Simulation summary

* sapphire (Al<sub>2</sub>O<sub>3</sub>), pair made of hafnium at the aluminum position and a missing aluminum atom, lowest-energy configuration for each charge state: r2SCAN (remark: the supercell may bias an open shell's anisotropy; not checked against measurements) slope of the formation energy with tensile biaxial strain in the (001) plane (charge -1, Fermi level at the valence band top) -278 meV/%, slope of the formation energy with tensile strain under uniaxial stress along [100] (charge -1, Fermi level at the valence band top, minimum over orientations) -131 meV/%, slope of the formation energy with tensile strain under uniaxial stress along [100] (charge -1, Fermi level at the valence band top, maximum over orientations) -34 meV/%
* a shorted capacitor of polar (Pca21) HfO2 (111) between Ru(0001) electrodes, 6 cation planes thick, hcp Ru strained to fit the film, abrupt single-domain model, polarization counted from cubic fluorite, with 1 O removed for each outermost cation at its top interface, polarized toward the top interface, planes counted from the interface that the polarization points away from: r2SCAN+rVV10 (remark: not checked against measurements) density of states at the Fermi level in cation plane 1 0.12 per eV per cation, density of states at the Fermi level in cation plane 2 0.0060 per eV per cation, density of states at the Fermi level in cation plane 3 0.00035 per eV per cation, density of states at the Fermi level in cation plane 4 0.00081 per eV per cation, density of states at the Fermi level in cation plane 5 0.017 per eV per cation, density of states at the Fermi level in cation plane 6 0.28 per eV per cation
* F at the fcc Cu Σ13(431)[-111] STGB, solute concentration per unit boundary area: 1.02 nm⁻²: r2SCAN (remark: this method missed its lab check) segregation energy from its most stable site in bulk Cu (negative if bound) (most stable site) -1.35 eV
* reaction TiCl4* → TiCl3* + Cl* on Al-terminated γ-TiAl(110) precovered with 6.6 C2H5 per nm², slab area 1.37 × 10⁻¹⁴ cm² per cell: harmonic transition-state theory on r2SCAN+rVV10//rev-vdW-DF2 (remark: the same calculation in rev-vdW-DF2 missed its lab check on clean surfaces' barriers; the saddle has no imaginary mode on a rigid slab; the surface itself rearranges; the energy of spin polarization is rev-vdW-DF2's; the layer rearranges into a higher form than its reference, and a lower one may exist; may include a further rebuilding of the surface; the slab's lower magnetic state isn't used; may be too fast, as any rise to the separated fragments isn't counted) log10 of the reaction probability per collision from the gas (300 °C, if the layer doesn't block it) -14.0
* 4H-SiC (space group P63mc), Mg on Si's site next to vanadium (V, which isn't a vacancy) on Si's site, 4H polytype, charge -1, on the Si site with 4 C at 1.88 to 1.89 Å and the Si site with 4 C at 1.89 to 1.90 Å, atom: C with 1 V at 1.82 Å, 2 Si at 1.86 Å and 1 Mg at 2.14 Å, 1.8 Å from the defect: r2SCAN ΔSCF (remark: such values missed their lab check) core-level C 1s binding-energy shift (relative to the same site in the perfect crystal) -0.93 eV, core-level C 1s binding-energy shift (relative to the mean over C's sites in the perfect crystal) -0.96 eV, initial-state part of the C 1s shift (relative to the same site in the perfect crystal) -0.56 eV, final-state (screening) part of the C 1s shift (relative to the same site in the perfect crystal) -0.37 eV
* lithium and hafnium co-doped zinc blende GaN, 8.33 at.% Li and 16.7 at.% Hf on the cation sublattice, fully relaxed, single Ga<sub>36</sub>Hf<sub>8</sub>Li<sub>4</sub>N<sub>48</sub> SQS: PBEsol (remark: not checked against measurements) lattice constant a 4.577 Å
* non-crystalline In-Ga oxide of metal composition In:Ga = 1:1, Ga atom (bonded to 5 O at 1.89 to 2.00 Å), defect-free quenched configuration #7: r2SCAN (remark: such values missed their lab check; a learned potential made the glass) quadrupole coupling C_Q of ⁷¹Ga -21.6 MHz, field-gradient asymmetry η 0.48
* near-interfacial O_i defect in an a-HfO<sub>2</sub>/a-In<sub>2</sub>O<sub>3</sub> stack, a-HfO<sub>2</sub> side, 2.5 Å from interface 1, nearest neighbors 2 Hf and 1 O (q = +2), 3 Hf (q = -2): HSE06 (remark: one site in one model; this method missed its lab check) isotropic O-17 hyperfine coupling of the atom with the most spin (charge state +1) -57.9 MHz
* molybdenum silicide (MoSi<sub>2</sub>), ledge along [1-11] on the (110)-oriented surface, C11b structure, unreconstructed, one layer high: r2SCAN+rVV10 on rescaled PBEsol geometries (remark: this method missed its lab check) step formation energy per length (extrapolated to an isolated step from terraces 5.9 to 13.7 Å wide) 110.3 meV/Å
* beta-Si3N4 (space group P63/m), Nb on Si's site, charge 0, spin 1/2, about Cs symmetry, nucleus: Si with 4 N at 1.70 to 1.73 Å, 3.2 Å from the atom with the most spin: r2SCAN on HSE06 geometries net spin on the atom (in its Voronoi cell) 0.007 electrons
* polar o-phase (Pca21) Hf<sub>0.5</sub>Zr<sub>0.5</sub>O<sub>2</sub> (100) film with 6 layers of metal ions and vacuum on both sides, polar axis c, alternating Hf and Zr cation planes, 1×2 surface supercell, unpassivated, 2 In_Hf + 1 V_O per 51 Å² cell, dopants in the middle layers: LDA on r2SCAN+rVV10 geometries (remark: not checked against measurements; the doped film is only metastable; includes a rearrangement of a face; its sign can depend on which middle layer the dopants took) change on doping in the vacuum-level step (face with the higher vacuum level before doping minus face with the lower vacuum level before doping) -0.33 eV
* Pca2₁ Hf<sub>0.5</sub>Zr<sub>0.5</sub>O<sub>2</sub> with Mg on 6.25% and Ta on 12.5% of the cation sites, fully relaxed, one Hf<sub>13</sub>Zr<sub>13</sub>Ta<sub>4</sub>Mg<sub>2</sub>O<sub>64</sub> SQS, uniform shift-across (SA) switching path through Pbcm, O passing through the cation planes: LDA (remark: not checked against measurements) switching barrier 152.1 meV per formula unit, energy of the reversed state relative to the start, with the dopants left in place 4.0 meV per formula unit, spontaneous polarization (half the charge switched along c) 68.7 μC/cm²
* amorphous In-Ga-Zn oxide (In:Ga:Zn = 2:3:1), Zn atom (bonded to 4 O; 4.00 Å from the defect) at interstitial H (charge +1; as a hydroxyl; nearest metals Zn at 2.5 Å, In at 2.7 Å, Zn at 2.7 Å, In at 2.8 Å and Ga at 3.1 Å): r2SCAN (remark: such values missed their lab check; a learned potential made the glass; includes a lasting rearrangement of the glass) quadrupole coupling C_Q of ⁶⁷Zn 20.6 MHz, field-gradient asymmetry η 0.22
* a free-standing (001) film of 6 cation layers cut from monoclinic (P21/c) ZrO2, 2×1 cell, bare, doped with 2 Dy for Zr and 1 O vacancy per 54 Å² cell, dopants in the outermost cation layer: r2SCAN+rVV10 (remark: not checked against measurements) mean effective coordination number of Dy 4.65, mean bond length of Dy 2.213 Å, mean Bader charge of Dy 2.08 e, shortest distance from Dy to Dy 4.14 Å, shortest distance from Dy to O vacancy 2.38 Å, mean change in the bond vectors far from the dopants 0.05 Å
* wurtzite ZnO, pair made of aluminum at the zinc position and a missing zinc atom, charge -1, C1 symmetry, local vibrational mode: the highest of 7 found about its light atoms, mainly a stretch of O-Al: HSE06 at r2SCAN's lattice (remark: its lab check passed, but had no case like this; the defect has a further local mode, which wasn't calculated) harmonic wavenumber 813 cm-1
* α-cristobalite SiO2(101) with 4.9 single silanols per nm², reaction O-Mn(C5H5)* + N2H4 → O-Mn(NHNH2)* + CpH (co-reactant's ligand exchange; following O-H* + MnCp2 → O-Mn(C5H5)* + CpH; the grafted Mn is bonded to one O and one OH of the surface), 1.63 nm² cell: r2SCAN+rVV10 (remark: the reference surface isn't in its lowest form) zero-point correction to the activation barrier (from the adsorbed state) -0.16 eV, zero-point correction to the transition-state energy (relative to the separated reactants) -0.07 eV, zero-point correction to the adsorption energy before reaction 0.09 eV
* ZrSiO<sub>4</sub> (space group I4<sub>1</sub>/amd), pair made of a missing silicon atom and the hydrogen interstitial, charge state -3: r2SCAN Bader charge of O (one atom 3.7 Å from the defect's centre) -1.49 e, Bader charge of Zr (one atom 3.8 Å from the defect's centre) 2.67 e
* isolated aluminum adatom on the (110) surface of molybdenum subjected to 3% tensile biaxial strain: r2SCAN+rVV10 distance to the nearest Mo atom (at the easiest hop's saddle) 2.54 Å, height above the clean surface's outermost atom (at the easiest hop's saddle) 1.97 Å, Bader charge (at the easiest hop's saddle) 0.54 e, magnitude of its Hirshfeld spin moment (at the easiest hop's saddle) 0.00 μB
* gaseous IrCl2Br, name: bromodichloroiridium: binary-encounter-Bethe (BEB) theory on G0W0 levels//ωB97X-D3(BJ) (remark: not checked against measurements) peak total electron-impact ionization cross section 17.2 Å², electron energy at the peak of the ionization cross section 68 eV
* non-crystalline In-Zn oxide of metal composition In:Zn = 1:3, O atom (bonded to 1 In and 3 Zn; to 3 Zn without the defect; 2.45 Å from the defect) at interstitial H (charge -1; as H on metal; nearest metals Zn at 1.6 Å, Zn at 1.7 Å, Zn at 2.8 Å, Zn at 3.1 Å and Zn at 3.2 Å): HSE06 on r2SCAN geometries (remark: such values missed their lab check; a learned potential made the glass; usually not the lowest form at this charge; includes a lasting rearrangement of the glass) quadrupole coupling C_Q of ¹⁷O 2.54 MHz
* polar orthorhombic (Pca21) Hf0.5Zr0.5O2 with Ca on 6.25% of the cation sites and compensating vacancies on 3.12% of the O sites, (001) film at -2% biaxial strain, one quasi-random Hf15Zr15Ca2O62 cell, uniform polarization reversal with the polar and spacer layers swapping roles: r2SCAN+rVV10 volume per cation site (at the transition state) 32.91 Å³, theoretical band gap (at the transition state) 4.12 eV
* C (space group Fd-3m), pair made of substitutional boron and substitutional nitrogen, charge -1, spin 1/2, about Cs symmetry, nucleus: C with 3 C at 1.48 Å, with the most spin: HSE06 principal ¹³C hyperfine value (smallest in size) 139 MHz, principal ¹³C hyperfine value (middle in size) 139 MHz, principal ¹³C hyperfine value (largest in size) 325 MHz, core-polarization part of the isotropic ¹³C hyperfine coupling -74.0 MHz
* Ni substituting for Ru at the Σ9 (221)[1-10] symmetric tilt grain boundary in CsCl-type RuAl, most stable site, one solute atom per 0.80 nm²: r2SCAN shortest Ni-Al distance from the solute 2.31 Å, shortest Ni-Ru distance from the solute 2.86 Å, Bader charge of the Ni solute -1.31 e, Voronoi volume of the Ni solute 13.2 Å³
* polar o-phase (Pca21) HfO<sub>2</sub> (101) film with 8 layers of metal ions and vacuum on both sides, polarization along c, H<sub>2</sub>O adsorbed on both sides, 4 per side per 36 Å² surface cell: r2SCAN+rVV10 (remark: the same calculation in HSE06 missed its lab check; it may have no barrier to the lower form; some molecules are loosely bound and turn easily; sensitive to the arrangement of H; only metastable; the k-mesh can miss a band edge) ionisation energy (from the bulk band edge, polarization's negative face) 6.85 eV
* bare Ti(0001), ordered monolayer of the carboxylic acid C11H5F17O2 (R-COOH → RCOO* + ½ H2, R = 1H,1H,2H,2H-perfluorodecyl), 2.25 molecules per nm², 1 per cell: optB88-vdW on rev-vdW-DF2 geometries (remark: not checked against measurements; r2SCAN+rVV10's magnetism here may be an artefact; a carboxylate has bent over, and binds through its carbon too; without spin, though the layer may be magnetic) reaction energy per molecule (from the uncoated surface and the gas, negative if favourable) -6.19 eV
* Langmuir–Hinshelwood step RuCl₂(CO)₃* + Si(CH₃)₃* → RuCl(CO)₃* + SiCl(CH₃)₃* on Ru(0001): harmonic transition-state theory on r2SCAN+rVV10//rev-vdW-DF2 (remark: the same calculation in rev-vdW-DF2 missed its lab check on barriers; a ligand is bound by another atom than usual; an earlier saddle may be higher) log10 of the backward rate constant in s⁻¹ (300 °C, per site at unit coverages) 2.4
* Si3Ge (P-4m2) with Bi on 3.12% of the Ge sites (3.8×10²⁰ cm⁻³), ordered alloy, periodic array of neutral dopants, at the undoped r2SCAN lattice, no spin-orbit coupling: HSE06 on r2SCAN geometries (remark: this method missed its lab check; the sampled k-points may miss some valleys) optical effective mass of the electrons 0.400 m_e, unscreened plasma energy 1.14 eV
* wurtzite GaN (space group P63mc), Fe on Ga's site next to interstitial H, net spin 5 μB at charge +1 and 4 μB at charge 0, in a metastable form at charge 0: HSE06 + one-dimensional multiphonon theory (remark: a lower electronic state was found; from an extrapolated curve; other routes probably dominate; such values missed their lab check badly, and real capture can be far faster) direct multiphonon capture cross-section at 300 K (electron capture at charge +1) 5.7e-16 cm², direct multiphonon capture cross-section at 150 K (electron capture at charge +1) 3.8e-16 cm², direct multiphonon capture cross-section at 450 K (electron capture at charge +1) 8.7e-16 cm², direct multiphonon capture coefficient at 300 K (electron capture at charge +1) 1.5e-08 cm³/s, activation energy of the capture cross-section near 300 K (electron capture at charge +1) 0.03 eV
* scission of surface-bound CCHCHC into surface-bound CHCHC and a carbon adatom on Rh(100): harmonic transition-state theory on rev-vdW-DF2 (remark: this method missed its lab check on barriers) log10 of the forward rate constant in s⁻¹ (200 °C) -0.6, log10 of the forward rate constant in s⁻¹ (300 °C) 1.8, log10 of the forward rate constant in s⁻¹ (400 °C) 3.5, log10 of the backward rate constant in s⁻¹ (300 °C, per site at unit coverages) 1.9
* amorphous phase of In-Ga-Zn-O with 3:2:1 cation stoichiometry, In atom (bonded to 5 O and 1 H; to 6 O without the defect; 2.17 Å from the defect) at interstitial H (charge -1; as H on metal; nearest metals In at 1.8 Å, In at 2.2 Å, Zn at 2.8 Å, In at 3.2 Å and Ga at 3.4 Å): r2SCAN (remark: not checked against measurements; a learned potential made the glass; usually not the lowest form at this charge; without the cell's charged background, about 0.2 eV higher per unit of positive charge; with the core hole its sign may differ) initial-state In 1s binding-energy shift (relative to its element's mean in the defect-free film) 0.17 eV, initial-state In 1s binding-energy shift (relative to the same atom without the defect) -0.07 eV
* clean monoclinic ZrO<sub>2</sub>(001), ordered monolayer of the phosphonic acid C4H11O3P (R-PO(OH)2 → RPO3H* + H*, R = butyl, H* on a surface anion): r2SCAN+rVV10 on rev-vdW-DF2 geometries (remark: not checked against measurements; the surface may rebuild to a lower form; a small difference, which magnifies errors; at one density or more, protons moved, so the layer isn't quite the equation's product; at one density or more, includes a rearrangement of the surface) reaction energy per added molecule (on going from 2.48 to 3.73 per nm², negative if favourable) -2.9 eV
* clean Pt(111) surface, Cl atom (in Cl3Si; bonded to Si; one of 3 alike) of reacted Si2Cl6 (split into Cl3Si (on Pt), Cl2Si (on Pt) and Cl (on Pt)), coverage 0.94 × 10¹⁴ cm⁻²: RPBE ΔSCF on r2SCAN+rVV10 geometries (remark: not checked against measurements; other products may be lower) core-level Cl 2p3/2 binding-energy shift (relative to Cl bonded to Si in gaseous Si2Cl6, after adding the adsorbate-free surface's work function) -2.04 eV